Computed values

We ran r2SCAN+rVV10 on an O atom (in O3; bonded to 2 O) of reacted O3 (turned into ClO3 (with Cl from the slab, on Si)) on chlorine-terminated (101) surface of α-cristobalite SiO2 with 4.9 Cl atoms/nm² (adsorbate coverage of 0.61 per nm²) (remark: other products may be lower) and found that its smallest bond length d(O–O) is 1.29 Å, its longest O–O bond length is 1.53 Å and its Δz above the uppermost heavy atom of the adsorbate-free surface is 0.1 Å.